Simulation summary

1. Y2C2N4O (C2/c), +1% equibiaxial strain in (001), other strain components zero: HSE06@PBE calculated band gap 4.82 eV
2. In2PN (P3m1), P = 1 GPa: r²SCAN calculated band gap 0.00 eV
3. Ge2SbAlTe5 (P3m1), P = 6 GPa: HSE (remark: doubtful: the step to a band edge, which was taken from another method's bands, may not hold here) calculated band gap 0.00 eV
4. Ni2Ge (dinickel germanide) (P6_3/mmc), +2% equibiaxial strain in (0001), other strain components zero: WC calculated band gap 0.00 eV
5. Ta4OsFe2Ir (R-3m), -1.2% uniaxial strain along [0001]: r²SCAN calculated band gap 0.00 eV
6. CuTiS2 (R-3m), on the lattice of CuCrS2: GGA-PBEsol calculated band gap 0.00 eV
7. Mg2PCl (R3m): PBE0@PBE calculated band gap 1.73 eV
8. Hf8O13 (R-3), -1.6% equibiaxial strain in (10-10): PBE0@PBE calculated band gap 1.92 eV